Calculations on CsSrF3 [Pm-3m] with r2SCAN0 yield a computed least direct gap of 9.67 eV, a density of 4.31 g/cm³ and an energy above competing phases of 20 meV/atom. Calculations on InSnTe [P-3m1] with hybrid DFT (HSE06) yield a computed least direct gap of 0.46 eV. With r2SCAN+U, we obtain for NaMnO2 [P2_1/c] a computed least direct gap of 2.56 eV. With r2SCAN+D4, we obtain for P3O5F3 [Cm] a computed least direct gap of 6.47 eV. Calculations on Li2VS2 [P-3m1] with r2SCAN+rVV10 yield a computed least direct gap of 1.98 eV. Calculations on KCuMnSe2 [I-4m2] with r2SCAN+rVV10 yield a computed least direct gap of 2.00 eV. Calculations on NaMnVO4 [Cmcm] with DFT (PBE) yield a computed least direct gap of 1.49 eV. Calculations on Fe2SeS3 [R-3] with hybrid DFT (HSE06) yield a computed least direct gap of 1.84 eV. Calculations on LiAl(SO4)2 [P-4] with PBE0 yield a computed least direct gap of 8.50 eV and a density of 2.05 g/cm³. With DFT (r2SCAN), we obtain for CsK2Ho(PO4)2 [P-3m1] (remark: 4f levels left out) a computed least direct gap of 5.95 eV. With DFT (r2SCAN), we obtain for Mn2Fe2Se5 [C2] a computed least direct gap of 0.83 eV. With hybrid DFT (HSE06), we obtain for LiReO4 [I-4] a computed least direct gap of 5.99 eV.